Q: What does r2SCAN+rVV10 give for NH3 adsorbed on fluorinated MgO(111), with 13.1 bridging F per nm² (coverage 1.09 per nm², intact)?
A: The minimum non-bonding separation of adsorbate N from surface Mg is 3.03 Å and the largest change in N-H bond length on adsorption is 0.000 Å.